r2SCAN+D3(BJ) gives a sheet of SnSe2 (two layers, parallel, Se over a deeper Se) an ionization potential of 6.30 eV. optB86b-vdW predicts that a sheet of InTe (two layers, turned 180°, Te over In) has an ionization potential of 5.21 eV. rev-vdW-DF2 predicts that a sheet of InGaS2 (two layers, parallel, S over S) (remark: doubtful) has an ionization potential of 6.61 eV. rev-vdW-DF2 predicts that an isolated sheet of WTe2 (two monolayers in the same orientation, tellurium above tellurium) has an ionization potential of 4.89 eV. DFT-LDA gives a sheet of WSeTe (two layers, turned 180°, Te over Se) (remark: doubtful) an ionization potential of 5.53 eV. DFT (PBE) gives an isolated sheet of Bi2SeTe2 (remark: doubtful) an ionization potential of 5.88 eV. HSE06@PBE predicts that a sheet of Hf2N2IBr (two layers, parallel, I over Hf) (remark: doubtful) has an ionization potential of 5.83 eV. LDA+U predicts that a sheet of CoO2 (two layers, turned 180°, O over O) has an ionization potential of 8.53 eV. PBE+D3(BJ) gives an isolated sheet of CdCl2 an ionization potential of 7.98 eV. r2SCAN+D3(BJ) gives a sheet of PbI2 (two layers, turned 180°, I over a deeper I) an ionization potential of 6.51 eV. HSE06 hybrid DFT predicts that an isolated sheet of ordered InTe0.5Se0.5 (double layer, interlayer rotation 180°, Se at the Te top site) (remark: doubtful) has an ionization potential of 5.45 eV. r2SCAN meta-GGA predicts that an isolated sheet of WS2 (180°-twisted bilayer, S-on-S stacking) has an ionization potential of 5.67 eV. PBEsol+D4 gives an isolated sheet of ordered In0.5Ga0.5Te (bilayer, parallel stacking, Te over Ga) (remark: doubtful) an ionization potential of 4.81 eV. MS2 predicts that an isolated sheet of PtS2 (bilayer, parallel stacking, S over Pt) has an ionization potential of 6.08 eV. DFT-LDA predicts that an isolated sheet of InS (bilayer, one layer rotated by 180°, S at the hollow site) has an ionization potential of 6.27 eV. DFT (PBEsol) predicts that an isolated sheet of PbBr2 (double layer, interlayer rotation 180°, Br at the Pb top site) has an ionization potential of 6.95 eV. DFT-LDA gives an isolated sheet of Y2Te2Se (180°-twisted bilayer, Te-on-Te stacking) an ionization potential of 5.87 eV. PBE+D3 predicts that a sheet of InSe (two layers, parallel, Se over a hollow) has an ionization potential of 5.70 eV. HSE06 hybrid DFT gives a sheet of ZrS2 an ionization potential of 7.05 eV. PBE+D3 predicts that an isolated sheet of ordered In0.5Ga0.5Se (two monolayers in the same orientation, selenium above selenium) (remark: doubtful) has an ionization potential of 5.82 eV. PBE+D3(BJ) predicts that an isolated sheet of SnS2 (two monolayers in the same orientation, sulfur above sulfur) has an ionization potential of 6.74 eV. PBE+D3 gives an isolated sheet of BiSbSeTe2 (remark: doubtful) an ionization potential of 5.79 eV. vdW-DF-C09 gives an isolated sheet of CrPCl (180°-twisted bilayer, P-on-P stacking) (remark: doubtful) an ionization potential of 6.32 eV. DFT-LDA predicts that an isolated sheet of WSSe (remark: doubtful) has an ionization potential of 5.86 eV.